{"formula": "(001)-oriented polar orthorhombic ZrO2 (space group Pca2_1) between short-circuited (110)-oriented molybdenum electrodes", "case": "8 cation planes thick, bcc Mo strained to fit the film, abrupt single-domain model, polarization counted from cubic fluorite, with 1/2 O removed and 1/2 N added for each outermost cation at its top interface, polarized toward the top interface, at the interface that the polarization points away from", "xc": "r2SCAN+rVV10", "remark": "not checked against measurements", "N_contacts/A for O(film)–Mo(electrode) [per nm²]": 18.8, "minimum distance between O in the film and Mo in the electrode [Å]": 2.07, "average O(film)–Mo(electrode) contact distance [Å]": 2.19, "N_contacts/A for Zr(film)–Mo(electrode) [per nm²]": 27.5, "minimum distance between Zr in the film and Mo in the electrode [Å]": 2.92, "average Zr(film)–Mo(electrode) contact distance [Å]": 3.42}